First-principles data

Formula & Symmetry & Case & Functional & Remark & Length of the most compressed In-As bond, As core [Å] & Maximum In–As bond length at the As core [Å] & Homonuclear As-As bond length, As core [Å] \\
\hline
cubic InAs & #216 & 30° Shockley partial, Burgers vector 1/6⟨112⟩, line along ⟨110⟩, glide plane (111), core structure: glide set, with its core atoms paired along the line, dipole array with cores 21 Å apart & r2SCAN meta-GGA & not checked against measurements; the cell has little or no gap, so it may not be converged & 2.60 & 2.74 & 2.50 \\